DFT results

- clean GaN(10-10) slab, surface Ga atom (bonded to H and 3 N; 0.1 Å above the adsorbate-free surface's top heavy atom; one of 2 alike) beside reacted Si2H6 (split into H4Si2 (on N) and 2 × H (on Ga)), coverage 1.01 per nm²: r2SCAN+rVV10 (remark: other products may be lower) length of the Ga–H bond 1.55 Å, shortest Ga-N bond distance 1.94 Å, longest Ga-N bond distance 2.04 Å